First-principles data

LAK on r²SCAN geometries gives a Zn atom (bonded to 4 O; 3.60 Å from the defect) at an O vacancy holding one H (charge -1; as H on metal; the missing O was bonded to 2 Ga and 1 Zn; nearest metals Ga at 1.6 Å, Zn at 1.7 Å, Ga at 2.1 Å, Ga at 3.1 Å and Zn at 3.5 Å) in amorphous InGaZnO4 generated with a cooling rate of 3 K/ps (remark: such values missed their lab check; a learned potential made the glass; it may ionize in a larger cell; metals trap two of the electrons, and in HSE06 such forms are almost never as stable as charge +1) a C_Q(⁶⁷Zn) of -18.9 MHz.